| Compound | Symmetry | System | Theory | Remark | Result |
|---|---|---|---|---|---|
| NbN/HfO$_{2}$(1.4 nm)/SiO$_{2}$(0.8 nm) (cap plane: 1 Al, O plane: 3 N, contact plane: 4 Re, 2nd plane: 4 C) | - | - | VASP (PBE) | - | gate-source threshold voltage 0.485 V; log₁₀ of the gate dielectric leakage -3.56 A/cm²; channel sheet density N$_{s}$ 3.02 10¹²/cm²; EWF 4.69 eV |
| MoSi2-type Hf2Cu | I4/mmm | (001) surface, another cut | r2SCAN+rVV10 | - | electron work function 4.47 eV |
| GdPdTl | P$\bar{6}$2m | H$_\text{i}$ defect | r2SCAN meta-GGA | - | binding energy of an extra hydrogen atom to the host lattice 0.26 eV; effective volume of one added hydrogen atom 2.9 Å3; change in total magnetic moment of the cell on adding one H atom -44.69 μB |
| SnS, doped with 10^20.3 cm⁻³ Na, grown at 700 °C with anion share 1 | - | - | VASP (PBEsol with hybrid band edges) | in holes, at the solubility limit | log10 of the maximum achievable doping in cm⁻³ 20.55 |
| AcInTe$_{2}$(331) | Fm$\bar{3}$m | - | r2SCAN+rVV10 | perhaps lowered by a distortion | surface energy γ 0.49 J/m^2 |
| ZrMo$_{6}$Se$_{8}$ | R$\bar{3}$ | - | a learned potential, on a structure that the potential relaxed and DFT didn't | - | mean atomic volume of the structure optimised with a machine-learned potential and not with DFT 19.06 Å3/atom; formation energy from a machine-learning potential on its own relaxed structure without DFT relaxation -0.681 eV per atom; MLP-predicted formation energy with respect to competing phases for a structure relaxed by the MLP only, without DFT 71 meV/atom |
| SrNi4In | F-43m | - | DFT (PBE) | - | heat of formation -0.07 eV per atom |
| Li2CdSe2 | P-4m2 | - | r2SCAN+rVV10 | - | heat of formation -1.07 eV per atom |